First-principles data

| Formula | Space group | Case | Method | Remark | Result |
|---|---|---|---|---|---|
| TaWMo$_{2}$ | - | (010)-cut slab, about 9 Å thick (on the ordered crystal's own axes), with Nb for the outermost Mo | DFT (LDA) | - | density of states within about 0.2 eV of the Fermi level 0.741 states/eV per atom |
| Ru3Rh2CoAl6 | Immm | (001) surface, 18.8 Å film | DFT-PBEsol | - | density of states within about 0.2 eV of the Fermi level 0.462 states/eV per atom |
| monoclinic PtSnV$_{2}$Se$_{8}$ | C2/m, No. 12 | isolated sheet, 1 layer | DFT (LDA) | - | density of states within about 0.2 eV of the Fermi level 0.604 states/eV per atom; spin polarisation near the Fermi level 79.37 %; largest spin moment on one atom 1.278 μB |
| CaAuZn$_{2}$ | - | (010)-cut slab, about 10 Å thick (on the ordered crystal's own axes), with Mg for the outermost Ca | WC | doubtful | density of states within about 0.2 eV of the Fermi level 0.467 states/eV per atom |
| tetragonal PtPd$_{3}$ | I4/mmm, No. 139 | (100) facet, 3.9 Å film | mBEEF | - | density of states within about 0.2 eV of the Fermi level 1.805 states/eV per atom |
| tetragonal SrPd$_{2}$P$_{4}$ | I4/mmm, No. 139 | - | DFT-PBEsol | - | density of states within about 0.2 eV of the Fermi level 0.179 states/eV per atom; shear modulus (Hill average) 35.50 GPa; Young's modulus (Hill average) 95.75 GPa; elastic constant C11 189.3 GPa; elastic constant C12 51.77 GPa; elastic constant C13 78.14 GPa |
| orthorhombic NbSi$_{2}$C$_{3}$ | Imm2, No. 44 | (010) facet, 9.7 Å film | HSEsol | - | density of states within about 0.2 eV of the Fermi level 0.171 states/eV per atom |
| rhombohedral Ag$_{6}$Al | R$\bar{3}$, No. 148 | (0001) facet, 4.7 Å film | hybrid DFT (HSE06) | doubtful | density of states within about 0.2 eV of the Fermi level 0.246 states/eV per atom |